First-principles data

Task: estimate the OFR2 result for Mg2GdPt9 [R-3m].
Answer: magnetization M 0.58 μB per atom

Q: What does PET-OMAD-S (machine-learned potential) give for Ag2HgSiS3Te [Cm] (+2% biaxial strain in the (010) plane)?
A: The volume is 23.9 Å3/atom.

Q: What does SG4 give for CuAgSbO3 [Pc]?
A: The calculated direct gap Eg,dir is 1.201 eV.

Q: What does SevenNet-l3i5 (machine-learned potential) give for Hf5MoNi4 [P4/mmm]?
A: The formation energy from the elements is -0.41 eV atom⁻¹.

Task: estimate the GGA-PBEsol result for Sr3Sb2P [P-62m] (+1.2% shear strain between [1-100] and [11-20]).
Answer: ΔE vs. the undeformed cell 0.247 meV per atom and shearing stress 0.199 GPa

In the lab, ZnSe (sphalerite, F-43m) shows a band gap of 2.58 eV (at Γ).
Q: What does HSE give for ZnSe [R3m]?
A: The calculated E_gap is 2.36 eV.

Task: estimate the GGA-PBEsol result for CsRb2CdF5 [Immm] (remark: doubtful).
Answer: reciprocal of the direction-averaged inverse hole effective mass 1.946 m_0

Task: estimate the rVV10 result for InTe2 [Pa-3].
Answer: density ρ 5.666 g cm⁻³, mean NN distance 2.922 angstrom, lattice parameter along the a axis 7.570 angstrom and shortest interatomic distance involving In 3.190 angstrom

Q: What does HSE give for MgGa2HfO6 [R3]?
A: The volume is 10.5 Å3/atom.

Q: What does PBEsol+DMFT give for β-MnO2 [P4_2/mnm] (+1.5% biaxial strain in the (001) plane)?
A: The maximum long-time d-shell magnetic moment in the paramagnetic phase is 2.902 μ_B and the maximum equal-time d-shell moment is 3.108 μ_B.

Q: What does GGA-PBEsol give for Ag6SnSO8 [I41/amd] (-1% biaxial strain in the (110) plane)?
A: The calculated E_gap is 0.00 eV.

Q: What does PBEsol+DMFT give for Hf3V3GeSi2 [P-62m]?
A: The calculated E_gap is 0.00 eV.

Q: What does r²SCAN give for NaAgBaCoV2O8 [P3m1]?
A: The volume is 13.4 Å3/atom.

Q: What does r²SCAN give for TaRh5 [Cmmm]?
A: The volume is 14.2 Å3/atom.

Q: What does r²SCAN give for FeIr6Cu [P4/mmm] (on the lattice of FePt6Cu) (remark: doubtful)?
A: The orbital magnetic moment of the most magnetic element is 0.109 μ_B.

Q: What does HSE give for LaYZn2Ga2 [P-3m1]?
A: The DOS near EF (about ±0.2 eV) is 0.325 states/eV per atom.

Task: estimate the MN15-L result for Hf3VS8 [R-3m].
Answer: calculated E_gap 0.00 eV

Q: What does GGA-PBEsol give for Pb7Se3Te4 [R-3m] (R-3m order with 14% unlike pairs)?
A: The formation energy from the elements is -0.44 eV atom⁻¹.

Q: What does MACE-MPA-0 (machine-learned potential) give for Zr2Hf2S7Se [Cm] (remark: without LO-TO splitting)?
A: The top zone-centre optical mode is 313 1/cm.

Q: What does PET-OMat-S (machine-learned potential) give for ZrCr2Pd9 [P4/mmm]?
A: The Hill-averaged shear modulus GH is 72.34 GPa, the Hill-averaged Young's modulus is 185.6 GPa, the single-crystal elastic constant C11 is 207.2 GPa, the single-crystal elastic constant C12 is 112.3 GPa, the single-crystal elastic constant C13 is 109.8 GPa and the single-crystal elastic constant C33 is 202.2 GPa.

Measurements on ScRu2 (C14, P63/mmc) find a band gap of 0 eV (a metal, no gap).
Q: What does HISS give for ScRu2 [Fd-3m]?
A: The calculated E_gap is 0.00 eV.

Task: estimate the MACE-MPA-0 (machine-learned potential) result for WV2C [Cmcm].
Answer: minimum optical phonon frequency ω_min at the Γ point (imaginary modes negative) 77.46 1/cm

Task: estimate the GW (G0W0@HSE06) result for YSc4GaN6 [P3m1] (on the lattice of YSc4InN6).
Answer: calculated E_gap 1.42 eV

Task: estimate the r²SCAN+D3(BJ)-ATM result for La2Cu2AlGa5 [Amm2] (-2.4% uniaxial strain along [001]).
Answer: DOS near EF (about ±0.2 eV) 0.351 states/eV per atom, ΔE vs. the undeformed cell 3.117 meV per atom and uniaxial stress σ (positive in tension) -2.137 GPa